{"formula": "a 6-atom Al cluster on bare C54-TiSi2(001)", "case": "lowest form found, unreacted with the surface", "xc": "r²SCAN+rVV10", "remark": "this method missed its lab check; a larger cell may hold a lower, longer shape; the thin slab distorts; the surface is metastable, as it has a lower form", "E/atom above the bulk metal [eV]": -0.06, "average binding energy per atom of the supported cluster, free-atom reference (positive = bound) [eV]": 3.80, "reaction energy for dissociation into adsorbed fragments of 4 and 2 atoms [eV]": 0.31, "reaction energy for dissociation into adsorbed fragments of 3 and 3 atoms [eV]": 0.20}
{"formula": "Pd_2/CH3–Si(111) (one CH3 on each top-layer Si atom)", "case": "lowest form found, unreacted with the surface", "xc": "r²SCAN+rVV10", "remark": "this method missed its lab check; an atom lies within the surface; the lowest form lies wholly beneath the top layer; a much lower form may have been missed; rests on an intact structure that is metastable against reacting with the surface; a lower structure may have been missed; this method wrongly makes the bulk metal magnetic; the heaped form may be barely stable, or a saddle; the flat form isn't level", "E/atom above the bulk metal [eV]": 0.83}
{"formula": "Pd5 cluster on freestanding monolayer MoS2 with one in 16 top S atoms missing", "case": "lowest form found, unreacted with the surface", "xc": "rev-vdW-DF2", "remark": "the same calculation in r2SCAN+rVV10 missed its lab check", "E/atom above the bulk metal [eV]": 1.02, "average binding energy per atom of the supported cluster, free-atom reference (positive = bound) [eV]": 3.00}
{"formula": "SiO2(101)-supported Re_4 (α-cristobalite phase, 2.4 –OSiMe3 and 2.4 –OH per nm² of surface)", "case": "lowest form found, unreacted with the surface", "xc": "DFT-PBEsol", "remark": "the same calculation in r2SCAN+rVV10 missed its lab check; may include a change of the surface itself; an atom lies within the surface; a lower flat form between the capping groups may have been missed; rests on an intact structure that is metastable against reacting with the surface; a cluster changed between flat and heaped in this method; the flat form may be barely stable, or a saddle; the flat form isn't level", "E/atom above the bulk metal [eV]": 4.35, "average binding energy per atom of the supported cluster, free-atom reference (positive = bound) [eV]": 4.44, "reaction energy for dissociation into adsorbed fragments of 2 and 2 atoms [eV]": 6.00}
{"formula": "Rh2 cluster adsorbed on the clean (-111) surface of monoclinic ZrO2", "case": "lowest form found, unreacted with the surface", "xc": "DFT-PBEsol", "remark": "the same calculation in r2SCAN+rVV10 missed its lab check", "E/atom above the bulk metal [eV]": 2.55, "average binding energy per atom of the supported cluster, free-atom reference (positive = bound) [eV]": 4.12}
{"formula": "3-atom Ru cluster on hydroxylated monoclinic HfO2(-111), with 2.3 terminal OH and 2.3 bridging OH per nm²", "case": "lowest form found, unreacted with the surface", "xc": "rev-vdW-DF2", "remark": "the same calculation in r2SCAN+rVV10 missed its lab check; rests on an intact structure that is metastable against reacting with the surface", "E/atom above the bulk metal [eV]": 3.39, "average binding energy per atom of the supported cluster, free-atom reference (positive = bound) [eV]": 3.77}
{"formula": "Pd_2 cluster adsorbed on Ag(111)", "case": "lowest form found, unreacted with the surface", "xc": "r²SCAN+rVV10", "remark": "this method missed its lab check; this method wrongly makes the bulk metal magnetic", "E/atom above the bulk metal [eV]": 1.16}
{"formula": "Ti_2 on unpassivated Ge(100) p(2×2) (buckled-dimer reconstruction)", "case": "lowest form found, including any reaction with the surface", "xc": "rev-vdW-DF2", "remark": "the same calculation in r2SCAN+rVV10 missed its lab check; it reacts with the surface, and a lower structure may well be missing", "E/atom above the bulk metal [eV]": 0.06, "average binding energy per atom of the supported cluster, free-atom reference (positive = bound) [eV]": 5.32}
{"formula": "3-atom Zn cluster on clean beta-phase Si3N4(0001)", "case": "lowest form found, unreacted with the surface", "xc": "rev-vdW-DF2", "remark": "the same calculation in r2SCAN+rVV10 missed its lab check; the surface is metastable, as it has a lower form", "E/atom above the bulk metal [eV]": -0.67, "average binding energy per atom of the supported cluster, free-atom reference (positive = bound) [eV]": 1.77}
{"formula": "Nb_3 on clean InP(110)", "case": "lowest form found, including any reaction with the surface", "xc": "r²SCAN+rVV10", "remark": "this method missed its lab check; an atom lies within the surface; it reacts with the surface, and a lower structure may well be missing", "E/atom above the bulk metal [eV]": 0.69, "average binding energy per atom of the supported cluster, free-atom reference (positive = bound) [eV]": 6.06}